First-principles data

[r2SCAN+rVV10] otherwise H-covered Si(110), reaction CH3* + H* → CH4(g) (recombinative desorption) at two top atoms that surface each other across a trough (Ge-CH3 and Ge-H), 1.25 nm² cell: d(C–H) at the TS (bond formed) = 1.35 Å, R(Ge-C) in the transition-state geometry, bond broken = 2.27 Å, R(Ge-H) in the transition-state geometry, bond broken = 2.02 Å, lower bound on ν‡ (imaginary mode, absolute value) = 1225 1/cm
[r2SCAN+rVV10] clean Mo(110), reaction Ru(PhEt)(Et-chd) → C16H21Ru* + H* (by C-H scission; Ru(PhEt)(Et-chd) = (1-ethyl-1,4-cyclohexadiene)(ethylbenzene)ruthenium), 1.12 nm² cell (remark: crowded by its periodic images): C–H separation at the saddle point for the bond that breaks = 1.61 Å, lower limit on the imaginary-mode wavenumber at the TS = 1027 1/cm, ΔE_ZPE of the transition state with respect to the isolated reactants = -0.37 eV